First-principles data

* Pb2GdAl3O8 [Pn-3m]: r2SCAN nearest neighbours (Al–O) 1.74 Å, nearest neighbours (Gd–O) 2.29 Å, nearest neighbours (Pb–O) 2.34 Å
* BaMg9Ag2 [I41/amd]: r2SCAN nearest neighbours (Mg–Ag) 2.90 Å, nearest neighbours (Ba–Mg) 3.80 Å
* AgInSbSe4 [Imma]: r2SCAN+rVV10 volume 26.2 Å³ per atom
* KLiS [P4/nmm]: r2SCAN shifted to the HSE06 gap refractive index at 589 nm (across c) 1.94, refractive index at 589 nm (along c) 1.96
* ordered Cs0.5Li0.5GaI4 [R-3]: r2SCAN+rVV10 band centre from the valence band top (filled shells, I 5p) -1.35 eV
* Ag2CrF8 [P-1]: r2SCAN elastic constant (C45) -0.1 GPa, elastic constant (C46) -1.1 GPa, elastic constant (C56) 0.0 GPa
* Li4PmTb3Te8 [R-3m]: r2SCAN+rVV10 shifted to the HSE06 gap refractive index at long wavelengths 2.79, electronic permittivity 7.81, refractive index at 589 nm 3.23, birefringence at long wavelengths 0.133, birefringence at 589 nm 0.271, onset of direct absorption at 1 per μm 2.69 eV
* AmCm3(PO4)4 [Cm]: r2SCAN electron density of states mass 16 m_e, effective density of conduction states at 300 K 1.7e+21 per cm³, distance to the next conduction band of its spin 2.51 eV, distance to the conduction bottom of the other spin 0.01 eV, hole density of states mass 17 m_e, effective density of valence states at 300 K 1.7e+21 per cm³
* PdZn2Al [P63/mmc]: r2SCAN electrons per atom (filled shells, Pd 4d) 9.5, band centre from the Fermi level (filled shells, Pd 4d) -4.18 eV, electrons per atom (filled shells, Zn 3d) 10, band centre from the Fermi level (filled shells, Zn 3d) -7.60 eV, electrons per atom (filled shells, Al 3p) 2.8, band centre from the Fermi level (filled shells, Al 3p) -3.63 eV
* TaPt5Cu2 [I4/mmm]: r2SCAN colour CIELAB (L*) 81, colour CIELAB (a*) 2, colour CIELAB (b*) -2, colour CIELAB (C*) 3
* RbOsO3 [P6_3/mmc]: r2SCAN electron mass (in the ab plane) 12 m_e, electron mass (along c) 0.29 m_e
* NaLiSe [Pnma]: r2SCAN distance to the next valence band 0.00 eV